First-principles data

unmodified RuAl (110) surface, ordered monolayer of the thiol C6HF5S (R-SH → RS* + ½ H2, R = pentafluorophenyl), molecules packed at 3.99 per nm², 2 to a cell; rev-vdW-DF2 (remark: this kind of calculation missed its lab check; r2SCAN+rVV10's magnetism here may be an artefact; a packing with broken molecules is lower, so the layer may not last); monolayer thickness (top atom of the uncoated surface to top atom of the molecules, excluding H): 7.0 angstrom
amorphous Ga-Zn mixed oxide with a molar Ga-to-Zn ratio of 2:1, O vacancy holding one H (charge 0; as H on metal; the missing O was bonded to 3 Ga; nearest metals Ga at 2.2 Å, Ga at 2.3 Å, Ga at 2.4 Å, Ga at 2.7 Å and Zn at 3.0 Å); LAK on r2SCAN geometries (remark: not checked against measurements; a learned potential made the glass; this form is never the stable one in HSE06); RMS field spread σB of the whole In, Ga and H EPR hyperfine pattern about its center of gravity: 123.0 mT; RMS field spread σB of the whole In, Ga and H EPR hyperfine pattern about its center of gravity (largest single-nucleus contribution excluded): 1.3 mT; spin participation ratio (as a fraction of a cell of about 170 atoms): 0.029
a single Zn adatom on W(110); transition-state theory on r2SCAN+rVV10 (remark: this method missed its lab check on barriers); hopping rate per path in the easiest direction at 25 °C: 9.6e+06 s⁻¹; hopping rate per path in the easiest direction at 100 °C: 1.1e+08 s⁻¹; hopping rate per path in the easiest direction at 250 °C: 1.9e+09 s⁻¹; hopping rate per path in the easiest direction at 400 °C: 9e+09 s⁻¹
4H-SiC (P63mc), Cu on Si's site, 4H polytype, charge -3, on the Si site with 4 C at 1.89 to 1.90 Å; DFT (r2SCAN) (remark: such values missed their lab check; the frozen core may make Si's shifts 10 to 20% too large); average initial-state Si 2p core-level shift (CLS, binding-energy scale) from pristine bulk for 6 atoms in the shell 3.0 Å from the defect center, lower in value of the shell's 2 environments: -1.41 eV; Si 2p BE shift vs. defect-free bulk in the initial-state approximation (single atom 3.0 Å from the defect centre, higher-valued of 2 environments at this distance): -1.37 eV; average initial-state Si 2p core-level shift (CLS, binding-energy scale) from pristine bulk for 2 atoms in the shell 3.1 Å from the defect center, lower in value of the shell's 2 environments: -1.42 eV; initial-state ΔEB(Si 2p) w.r.t. perfect crystal (avg. of 2 atoms at r = 3.1 Å from defect center, higher-valued of 2 site types at this r): -1.36 eV
gas-phase reaction Ru(C2H5)Cp(CO)2 + SiH3NHSiH3 → Ru(N(SiH3)2)Cp(CO)2 + C2H6, second reactant: a molecular model of an imide bridge; surface modeled: silicon nitride; PW6B95-D3(BJ)//ωB97X-D3(BJ) (remark: not checked against measurements); ΔH of reaction at 298 K: -20.8 kJ/mol
the aqueous cleavage of the Si-C bond of Si(OH)3-CH2F (a cluster model of a low-k film, as made or after a plasma) by F⁻, 3 further explicit waters, etchant at 1 mol/L, associative path; DLPNO-CCSD(T)/CBS//B3LYP-D4 plus ωB97M-V/SMD solvation (remark: this method missed its lab check); reactant-complex free energy at 25 °C, referenced to the free reactants: 13.5 kJ/mol; Gibbs free energy change at 25 °C from the separated reactants to transition state 1 (Si-F bond-forming step): 31.7 kJ/mol; Gibbs energy of the addition intermediate at 25 °C measured from the isolated reactants: 20.5 kJ/mol; relative free energy of TS2 at 25 °C (Si-C cleavage and H transfer, separated reactants taken as zero): 127.2 kJ/mol; Gibbs free energy of the product complex relative to the separated reactants at 25 °C: -83.2 kJ/mol
reaction Ni(CH2CHCH2)(Cp)* → Ni(Cp)* + CH2CHCH2* on Si-terminated NiSi2(111) precovered with 15.6 Ni per nm², slab area 1.15 × 10⁻¹⁴ cm² per cell; rev-vdW-DF2 (remark: this method missed its lab check on clean surfaces' barriers; DFT didn't follow the whole path); forward barrier Ea,fwd, referenced to the adsorbed reactant: 0.72 eV; reverse activation barrier from the separately adsorbed products: 1.03 eV; transition-state energy relative to the gas-phase reactant: -1.75 eV
(111) surface of MgO, hydroxylated with 13.1 bridging OH per nm², band of the antisymmetric Mg-O stretch of O bonded to Hf and three Mg (one mode per cell) at the reacting site after the step O-H* + Hf(NMe2)4 → O-Hf(NMe2)3* + HNMe2, computational cell 0.9 nm² in area; DFT (PBEsol) (remark: the product may have lower forms); bond length averaged over the stretching bonds: 2.027 angstrom
the reactant complex of the gas-phase abstraction ReF6 + SiCl3 → ReF5 + SiCl3F, triplet; ωB97X-D3(BJ); length of the Re–F bond that is cleaved in the reaction: 1.85 angstrom; Mayer bond order (MBO) of the Re–F bond cleaved during the reaction: 1.00; Si-F internuclear distance for the bond formed in going from reactants to products: 3.20 angstrom; Si-F Mayer bond order (bond formed by the reaction): 0.00
AlSb (F-43m) with Mg on 3.12% of the Al sites (5.4×10²⁰ cm⁻³), periodic array of neutral dopants, at the undoped r2SCAN+rVV10 lattice, no spin-orbit coupling; DFT (r2SCAN) (remark: the same calculation in HSE06 missed its lab check); optical hole mass with EF shifted rigidly in the undoped host bands to give the same hole count: 0.417 m₀; bare plasma energy for the same number of holes in the rigid bands of the undoped host: 1.33 eV
clean (10-10) facet of wurtzite-phase ZnO, reaction ZrCp(NMe2)3 → Zr(C5H5)(NMe2)2* + NMe2* (dissociative adsorption), slab model with a 1.34 nm² lateral cell; RPBE//r2SCAN+rVV10 (remark: r2SCAN+rVV10 missed its lab check on barriers; a higher saddle may lie on the way; a lower path may exist; crowded by its periodic images; the saddle covers only a later part of the step; the saddle covers only part of the step); reverse barrier: 0.72 eV
β-Si₃N₄(0001), bare, reaction WF5* → WF4* + F* (further dissociation; following WF6 → WF5* + F*; the grafted W is bonded to three N of the surface), slab model with a 1.50 nm² lateral cell; RPBE//r2SCAN+rVV10 (remark: not checked against measurements; the starting surface has a lower form); reaction energy (ΔE_rxn): -1.88 eV; ΔE to the best-site product found: -2.06 eV
gas-phase dissociation ScCp2Br → ScCp2 + Br; ωB97M-V//ωB97X-D3(BJ) (remark: not checked against measurements); dissociation energy at 0 K: 4.26 eV
C₂H₅(ads) → CH₃CH(ads) + H(ads) on C54-TiSi₂(131) (Si/Ti termination, a < b < c); harmonic transition-state theory on RPBE//rev-vdW-DF2; 200 °C forward rate constant, log10(k/s⁻¹): 4.8; 300 °C forward rate constant, log10(k/s⁻¹): 6.2; 400 °C forward rate constant, log10(k/s⁻¹): 7.2; log10 of the reverse rate constant in s⁻¹ at 300 °C, per site at unit coverages: 6.2
otherwise H-covered AlN(0001), reaction SiH2Cl2(g) + NH2* → NH(SiH2Cl)* + HCl(g) (exchange with a surface group; the molecule's Si atom gives one of its own H atoms to the leaving group, and takes the surface's) at a surface Al atom, H on three top atoms in four, a neighbouring Al bears H, 1.00 nm² cell; rev-vdW-DF2//r2SCAN+rVV10 (remark: not checked against measurements; the surface rearranged as it relaxed); reaction energy after byproduct desorption, relative to the separated reactants: -0.06 eV
diamond-cubic Ge (Fd-3m), Ga on Ge's site next to N on Ge's site, at the measured lattice, charge -1, spin 1/2, about C3v symmetry, nucleus: Ge with 4 Ge at 2.45 to 2.46 Å, 8.27 Å from the atom with the most spin, mean of 6 alike; hybrid DFT (HSE06) (remark: the cell is far too small for this state; sensitive to the k-mesh; the isotropic part lacks core polarization); principal HFCC A(⁷³Ge), smallest in magnitude: -12.3 MHz; principal HFCC A(⁷³Ge), intermediate in magnitude: -12.5 MHz; ⁷³Ge principal hyperfine coupling constant (largest in magnitude): -13.2 MHz
MgZnO₂ in space group Pmc2₁ doped to 2.6×10²¹ cm⁻³ with F on the O sublattice (6.25% of sites), ordered alloy, periodic array of neutral dopants, site beside 2 Mg and 2 Zn, at the undoped r2SCAN lattice, site symmetry m, no spin-orbit coupling; LAK on r2SCAN geometries (remark: not checked against measurements; another form is close in energy, and other methods may prefer it); root-mean-square matrix element for electron scattering by dopants, multiplied by the cell volume, at wavevector transfer 0.96 Å⁻¹ and 1.88 eV from the band edge: 29 eV Å³
amorphous In-Ga oxide (In:Ga = 1:1), O atom (neighbours Ga at 1.87 Å (which has 4 O), In at 2.22 Å (6 O), In at 2.23 Å (5 O), In at 2.45 Å (6 O)), defect-free, quenched sample 5, 1 eV broadening, energy scale calibrated to ZnO's measured peak; LAK with a full core hole on r2SCAN geometries (remark: not checked against measurements; a learned potential made the glass); O K-edge absorption cross section at the 1st of 4 peaks: 0.93 Mb; O K-edge absorption cross section at the 2nd of 4 peaks: 0.85 Mb; photoabsorption cross-section σ at the 3rd of 4 O K-edge peaks: 0.77 Mb; absolute height of the 4th of 4 oxygen K-edge XAS peaks: 0.39 Mb
Ge dangling bond with two Ge and one O back bonds near the Ge(001)/Al₂O₃ interface, 0.3 Å into the Ge from interface 2, the lower (001) face of Ge against Al2O3, total charge 0, reaction: Ge-H + HF → Ge-F + H2; HISS (remark: one path at one site in one model; not checked against measurements); transition-state energy relative to the isolated neutral passivated site and gas-phase HF: 1.79 eV; asymptotic reaction energy (separated reactants to separated products): 0.15 eV
NH2 adsorbed on α-cristobalite SiO2(101) with 4.9 Si-H per nm², coverage 0.61 per nm², intact; r2SCAN+rVV10 (remark: not checked against measurements; at best metastable, as a reacted form is lower in r2SCAN+rVV10); binding energy to the surface (negative if bound): -0.14 eV
bixbyite yttrium(III) oxide, Zn(Y) defect, charge +2, spin 3/2, on the Y site with 6 O at a mean 2.28 Å, about C3 symmetry, nucleus: Y with 6 O at 2.20 to 2.39 Å, 2.39 Å from the atom with the most spin, mean of 3 alike; DD-PBE0 on HSE06 geometries (remark: a lower, rearranged state exists; the ground state is unsure; the isotropic part lacks core polarization); isotropic HFCC of ⁸⁹Y: 2.19 MHz; Y-89 axial HFCC b (A∥ = a_iso + 2b): -0.38 MHz
amorphous In-Zn mixed oxide with a molar In-to-Zn ratio of 1:2, Zn atom (bonded to 4 O at 1.93 to 2.13 Å), non-defective cell, melt-quench realization 6; HSE06 on r2SCAN geometries (remark: such values missed their lab check; a learned potential made the glass); QCC C_Q for Zn-67: 19.9 MHz
hydroxylated α-Al2O3(0001), with 15.3 bridging OH per nm², C atom (in a molecule with no bond to the surface; bonded to 4 C) of intact adsorbed tBuCOOH, coverage 0.73 per nm²; PBEsol ΔSCF on r2SCAN+rVV10 geometries (remark: not checked against measurements); core-level C 1s binding-energy shift (relative to C bonded to 4 C in gaseous tBuCOOH): -1.16 eV
SiO₂ on polar 4H-SiC surfaces, added P atom (bonded to 3 C at 1.89 to 1.91 Å; 0.6 Å into the 4H-SiC from the interface at the Si face (0001) of 4H-SiC) at a Si dangling bond (backed by three C) with P in place of the Si (charge 0; 0.6 Å into the 4H-SiC from the interface at the Si face (0001) of 4H-SiC) in a stack; HSE06 ΔSCF (remark: atoms' shifts narrowly missed their lab check; one small model of the interface); P 2p3/2 core-electron binding energy (CEBE) from the 4H-SiC VBM, with one-line calibration to experiment: 128.49 eV